With PBEsol on r2SCAN geometries, we obtain for diffusion of the Mn$_\text{N}$-V$_\text{N}$ complex in TiTaN$_{2}$ [No. 141] (an ordered alloy) (remark: the same calculation in r2SCAN missed its lab check; a lower path may be missing) an activation energy of diffusion at a fixed vacancy concentration of 1.57 eV.
Calculations on Cd diffusing by the vacancy mechanism in tantalum nitride [No. 187] (on Ta's site, paired with a vacancy of Ta) with r²SCAN (remark: this method missed its lab check) yield an activation energy of diffusion at a fixed vacancy concentration of 2.94 eV.
Calculations on In migration by the vacancy mechanism in MoC [P-6m2] (on C's site, paired with a vacancy of C) with RPBE on r2SCAN geometries (remark: the same calculation in r2SCAN missed its lab check; an upper bound) yield an activation energy of diffusion at a fixed vacancy concentration of 1.95 eV.
With PBEsol on r2SCAN geometries, we obtain for Al diffusing by the vacancy mechanism in vanadium nitride [No. 187] (starting from Al on N's site and a vacancy of N, whose lowest pair has Al moved to V's site) (remark: the same calculation in r2SCAN missed its lab check; a structure wasn't relaxed in its final electronic state; an upper bound) an activation energy of diffusion at a fixed vacancy concentration of 2.29 eV.
With r²SCAN, we obtain for Zr diffusing by the vacancy mechanism in niobium diboride [No. 191] (on Nb's site, paired with a vacancy of Nb) (remark: this method missed its lab check; the ideal crystal is unstable in this method) an activation energy of diffusion at a fixed vacancy concentration of 6.08 eV.
With optB86b-vdW on r2SCAN geometries, we obtain for Bi diffusing by the vacancy mechanism in IrAl [No. 221] (on Al's site, paired with a vacancy of Al) (remark: the same calculation in r2SCAN missed its lab check; an upper bound) an activation energy of diffusion at a fixed vacancy concentration of 1.24 eV.
Calculations on Nb diffusing by the vacancy mechanism in titanium silicon carbide [No. 194] (on Si's site, paired with a vacancy of Si) with PBEsol on r2SCAN geometries (remark: the same calculation in r2SCAN missed its lab check) yield an activation energy of diffusion at a fixed vacancy concentration of 1.02 eV.
With r²SCAN, we obtain for Fe diffusing by the vacancy mechanism in ScAl [No. 221] (on Sc's site, paired with a vacancy of Sc) (remark: this method missed its lab check; may not be converged with the cell's size) an activation energy of diffusion at a fixed vacancy concentration of 1.25 eV.
With r²SCAN, we obtain for Ta diffusing by the vacancy mechanism in zirconium diboride [No. 191] (on Zr's site, paired with a vacancy of Zr) (remark: this method missed its lab check; may not be converged with the cell's size) an activation energy of diffusion at a fixed vacancy concentration of 6.57 eV.
With r²SCAN, we obtain for In diffusing by the vacancy mechanism in niobium disilicide [No. 180] (on Si's site, paired with a vacancy of Si) (remark: this method missed its lab check) an activation energy of diffusion at a fixed vacancy concentration of 0.68 eV.
With optB86b-vdW on r2SCAN geometries, we obtain for Bi diffusing by the vacancy mechanism in Mo$_{3}$Al [No. 223] (on Mo's site, paired with a vacancy of Mo) (remark: the same calculation in r2SCAN missed its lab check; an upper bound) an activation energy of diffusion at a fixed vacancy concentration of 1.95 eV.
Calculations on Ta diffusing by the vacancy mechanism in hafnium carbide [No. 225] (on Hf's site, paired with a vacancy of Hf) with RPBE on r2SCAN geometries (remark: the same calculation in r2SCAN missed its lab check) yield an activation energy of diffusion at a fixed vacancy concentration of 5.90 eV.